DFT results

Task: estimate the r2SCAN+U+rVV10 shifted to the HSE06 gap result for CsAgMnBr4 (P2_1/m, #11).
Answer: refractive index at 589 nm (along b) 1.88, refractive index at 589 nm (at 37° from a) 1.88 and refractive index at 589 nm (at 15° from c) 1.91

Task: estimate the r2SCAN+rVV10 shifted to the HSE06 gap result for Ag2TeSe2S (Cmc2_1, #36).
Answer: refractive index at 589 nm (along a) 3.70, refractive index at 589 nm (along b) 3.04 and refractive index at 589 nm (along c) 3.26

Task: estimate the r2SCAN+U+rVV10 shifted to the HSE06 gap result for Rb2AgCrCl6 (P-3m1).
Answer: refractive index at 589 nm (across c) 1.81 and refractive index at 589 nm (along c) 1.85

Q: What does r2SCAN shifted to the HSE06 gap + SOC give for TlPbF3 (R3c)?
A: The refractive index at 589 nm (across c) is 1.93 and the refractive index at 589 nm (along c) is 2.00.